Computed values

At the ωB97M-V/SMD//B3LYP-D4 level, the second transition state in the aqueous oxidation of the Ge-Si bond of Ge(SiH3)2(OH)-SiH3 (a cluster model of SiGe) by H2O2 with NH3 (3 further explicit waters, etchant at 1 mol/L, its parts already together, multistep oxidation; at this point: Ge-O forms, Ge-Si breaks and O-O breaks) shows a Ge–Si(leaving group) Wiberg bond index of 0.50, a q_IAO(central Ge) of 0.17 e, a leaving Si atom charge (IAO) of 0.80 e and a Ge-O WBO (bond being formed) of 0.12. According to ωB97M-V/SMD//B3LYP-D4, the third transition state in the aqueous oxidation of the Ge-Si bond of Ge(OH)3-SiH3 (a cluster model of SiGe) by HO2⁻ (3 further explicit waters, etchant at 1 mol/L, multistep oxidation; at this point: Ge-O forms and O-O breaks) has a Ge–Si(leaving group) Wiberg bond index of 0.30, a q_IAO(central Ge) of 1.00 e, a leaving Si atom charge (IAO) of 0.86 e and a Ge-O WBO (bond being formed) of 0.18. At the ωB97M-V/SMD//B3LYP-D4 level, the first intermediate in the aqueous oxidation of the Ge-Si bond of Ge(SiH3)2(OH)-SiH3 (a cluster model of SiGe) by H2O2 with HF (3 further explicit waters, etchant at 1 mol/L, its parts already together, multistep oxidation; at this point: with the bond whole) shows a Ge–Si(leaving group) Wiberg bond index of 0.91, a q_IAO(central Ge) of 0.22 e and a leaving Si atom charge (IAO) of 0.61 e. According to ωB97M-V/SMD//B3LYP-D4, the second transition state in the aqueous oxidation of the Ge-Si bond of GeH3-SiH3 (a cluster model of SiGe) by H2O2 with NH3 (3 further explicit waters, etchant at 1 mol/L, its parts already together, multistep oxidation; at this point: Ge-O forms, Ge-Si breaks, O-O breaks and H transfer) has a Ge–Si(leaving group) Wiberg bond index of 0.61, a q_IAO(central Ge) of 0.05 e, a leaving Si atom charge (IAO) of 0.74 e and a Ge-O WBO (bond being formed) of 0.13.